Simulation summary

crystal  symmetry  case  method  magnetic moment of Cr (on the site nearest the fault plane) [μB]  magnetic moment of Cr (far from the fault) [μB]
Al3Sc  Pm-3m  Cr on Al's site at the coherent twin boundary on (111)  r²SCAN  3.51  3.56